Al₅CuTi₄ [P4/mmm, tetragonal], +0.75% shear strain between [001] and [110] / r2SCAN+D3(BJ)-ATM / DOS near E_F (about ±0.2 eV) 0.648 states/eV per atom / E_strained − E_unstrained 0.344 meV atom⁻¹ / tangential stress 0.963 GPa